First-principles data

We ran SevenNet-0 (machine-learned potential) on Ga₄Mo₃ (Immm) and found that its heat of formation is -0.08 eV per atom.